With r²SCAN with HSE06 band edges, we obtain for Mg on Y's site in Y3O4Br (space group Cmcm) (site 4c at 0 0.38 0.25, in the growth that favours it most) a formation energy with Fermi level at valence band top (charge +1) of 2.95 eV, a formation energy with Fermi level at valence band top (charge 0) of 2.80 eV and a formation energy with Fermi level at valence band top (charge -1) of 3.94 eV.